crystal  symmetry  system  method  remark  result  experimental value
CaCoF<sub>5</sub>  C2/m  -  PBEsol0  -  calculated band gap 5.10 eV  -
CaP2O4  I4/mmm  -  r2SCAN  -  density 3.308 g/cm³; mean distance to the nearest neighbour 1.861 Å; lattice constant a 3.035 Å; mean distance from the P site to its 6 nearest neighbours 2.199 Å  -
Pt<sub>3</sub>AgCu<sub>4</sub>  Pmm2  uniaxial [010] strain of -1%  PBEsol  -  density of states within about 0.2 eV of the Fermi level 0.495 states/eV per atom; energy relative to the unstrained cell 0.268 meV/atom; uniaxial stress, positive in tension -0.721 GPa  -
MoCu<sub>2</sub>  I4/mmm  -  PBEsol  -  bulk modulus 205 GPa  -
ordered RuAs<sub>1.5</sub>P<sub>0.5</sub>  Pm  -  HSE12  -  calculated band gap 1.06 eV  -
Mn<sub>3</sub>B  Pnma  -  LDA  doubtful: it includes the strain energy of another functional's geometry  energy of formation 0.22 eV/atom  -
ordered In<sub>0.5</sub>Ga<sub>0.5</sub>Sb  P4/mmm  uniaxial [110] strain of +3%  PBEsol  -  calculated band gap 0.00 eV  unstrained In0.5Ga0.5Sb (alloy, F-43m): band gap 0.34 eV
NbCo6Cu5  Cmmm  -  SevenNet-l3i5 (machine-learned potential)  -  energy of formation 0.06 eV/atom  -
Sr<sub>2</sub>Mg<sub>2</sub>ZnHg<sub>3</sub>Si<sub>4</sub>  Cm  -  r2SCAN  -  mean distance from the Hg site to its 7 nearest neighbours 2.852 Å  -
TaW<sub>2</sub>Ga  Ama2  -  r2SCAN  -  density 16.11 g/cm³; mean distance to the nearest neighbour 2.588 Å; lattice constant a 5.036 Å; lattice constant b 7.116 Å; lattice constant c 7.112 Å; mean distance from the Ga site to its 12 nearest neighbours 2.813 Å  -
Ba<sub>3</sub>Sc<sub>2</sub>Cu<sub>2</sub>O<sub>5</sub>S<sub>2</sub>  I4/mmm  (110)-plane biaxial strain: +0.5%  PBEsol  -  volume 16.3 Å³/atom  -
Cr<sub>3</sub>W<sub>6</sub>Re<sub>2</sub>  C2/m  -  PET-OMat-S (machine-learned potential)  without LO-TO splitting  top optical phonon 249 cm-1  -
InNbP<sub>2</sub>O<sub>8</sub>  C2/m  -  PBEsol  -  median energy of the optical transitions 6.024 eV  -
Bi2Si3S9  P63/m  -  r²SCAN+D3(BJ)  -  hole mass (harmonic mean over directions) 3.049 m_e  -
ScAuSn5  P4/mmm  -  N12  doubtful  density of states within about 0.2 eV of the Fermi level 0.522 states/eV per atom  -
In<sub>4</sub>Te<sub>2</sub>SeS  R3m  -  optB88-vdW  doubtful: it includes the strain energy of another functional's geometry  energy of formation -0.40 eV/atom  -
In<sub>2</sub>Ga<sub>2</sub>SSe<sub>3</sub>  Pm  (001)-plane biaxial strain: -3.6%  HSE06+D3  -  lattice constant a 6.435 Å; lattice constant b 3.687 Å; lattice constant c 8.785 Å; density 5.240 g/cm³; mean distance to the nearest neighbour 2.425 Å; shortest distance from S to its first shell of neighbours 2.328 Å  -
CdMg3S3Se  Pmm2  -  PET-OMAD-S (machine-learned potential)  -  volume 23.9 Å³/atom  -
HfRu<sub>5</sub>Al<sub>4</sub>  P4/mmm  P = 5 GPa  r2SCAN  -  volume 13.7 Å³/atom  -
LaHfPO6  P312  -  PBEsol  -  mean electron mass 0.63 m_e  -
CaCu2Sn2  P4/nmm  -  r2SCAN  -  density 6.412 g/cm³; mean distance to the nearest neighbour 2.731 Å; lattice constant a 4.367 Å; lattice constant c 10.99 Å; shortest distance from Sn to another atom 2.538 Å  -
Ca5PdAg4  P4/mmm  +0.5% uniaxial strain along [100]  PET-OMAD-S (machine-learned potential)  -  energy relative to the unstrained cell 0.083 meV/atom; uniaxial stress, positive in tension 0.221 GPa  -
La<sub>4</sub>Ni<sub>3</sub>PtO<sub>10</sub>  P-1  (001)-plane biaxial strain: -2%  SevenNet-l3i5 (machine-learned potential)  -  energy relative to the unstrained cell 5.343 meV/atom; mean in-plane stress, positive in tension -3.187 GPa  -
CH<sub>6</sub>N<sub>3</sub>O<sub>4</sub>Re  P-1  P = 6 GPa  DD-RSH-CAM+SOC  -  calculated smallest direct gap 5.965 eV; median energy of the optical transitions 11.36 eV  -